dihafnium silicide (Hf2Si) (space group I4/mcm), -2% uniaxial strain along [110]
functional: PET-MAD-S 1.6 (machine-learned potential)
remark: without LO-TO splitting
highest phonon wavenumber at q = 0 (without LO–TO splitting): 331 cm⁻¹

SrLaSi4 (space group I-4m2)
functional: r²SCAN
computed electronic band gap: 0.00 eV

AgHfVO5 (space group C2/c)
functional: HSE
computed direct gap Eg,dir: 3.691 eV

Hf3SSe3Te2 (space group P3m1)
functional: rVV10
lowest q = 0 optical phonon frequency ν_opt (minus sign if imaginary): 17.48 cm⁻¹